Within r2SCAN+rVV10, La8As3PS4 [R-3m] is found to have a DOS at E$_{F}$ of 0.38 per eV per atom. Within r²SCAN, intermetallic Ca$_{2}$MgGa$_{4}$Al$_{3}$ [P$\bar{4}$m2] is found to have a DOS at E$_{F}$ of 0.19 per eV per atom. Within r²SCAN, CuGe$_{3}$Se$_{4}$ [Pmn2$_{1}$] is found to have a DOS at E$_{F}$ of 0.20 per eV per atom. Within r²SCAN, the scandium hafnium nickel silicide Sc$_{2}$HfNi$_{4}$Si$_{4}$ [Immm] is found to have a DOS at E$_{F}$ of 0.59 per eV per atom. the iridium zinc silicide Ir$_{6}$Zn$_{5}$Si [Immm] was studied in r²SCAN, where its DOS at E$_{F}$ equals 0.30 per eV per atom. the copper titanium sulfide Cu$_{3}$TiS$_{4}$ [P$\bar{4}$3m] was studied in r²SCAN, where its DOS at E$_{F}$ equals 0.87 per eV per atom. Within r²SCAN, intermetallic Sc$_{2}$Ni$_{3}$Zn$_{4}$ [Fmmm] is found to have a DOS at E$_{F}$ of 0.43 per eV per atom. W3Pt11 [Amm2] was studied in r²SCAN, where its DOS at E$_{F}$ equals 0.65 per eV per atom. Within r2SCAN+rVV10, the yttrium scandium antimonide YScSb [I4/mmm] is found to have a DOS at E$_{F}$ of 0.85 per eV per atom. the lanthanum nickel selenide La$_{2}$NiSe [Cmcm] was studied in r2SCAN+rVV10, where its DOS at E$_{F}$ equals 0.61 per eV per atom. Within r²SCAN, intermetallic CaZnIn$_{4}$ [Cmcm] is found to have a DOS at E$_{F}$ of 0.36 per eV per atom. Within r²SCAN, intermetallic Pd$_{3}$Be [Cmcm] is found to have a DOS at E$_{F}$ of 0.30 per eV per atom. Within r2SCAN+rVV10, the nickel zirconium tin selenide NiZrSnSe$_{3}$ [Cmcm] is found to have a DOS at E$_{F}$ of 0.11 per eV per atom. intermetallic Fe$_{2}$Pd$_{6}$Al [Fmmm] was studied in r²SCAN, where its DOS at E$_{F}$ equals 0.47 per eV per atom. Ti2FeCo3 [R-3m] was studied in r²SCAN, where its DOS at E$_{F}$ equals 0.94 per eV per atom. intermetallic V$_{4}$Cr$_{3}$ [Cm] was studied in r²SCAN, where its DOS at E$_{F}$ equals 1.06 per eV per atom.